First-principles data

## (101)-oriented alpha-cristobalite SiO2 with 4.9 Q3 Si-OH surface sites per nm², band of the symmetric C-H stretch of CH3 bonded to Ga (2 modes per cell) at the reacting site after the step Hf-O-H* + GaMe3 → Hf-O-GaMe2* + CH4 (earlier: HfCl4 binds at O-H and loses Cl as HCl, then H2O replaces the grafted group's Cl with OH, releasing HCl (three times)), A_cell = 1.6 nm²
r2SCAN+rVV10 results
remark: the product may have lower forms
mean bond distance of the stretching bonds: 1.093 Å
Cartesian harmonic force constant k coupling the two atoms along their bond: 30.4 eV/Å²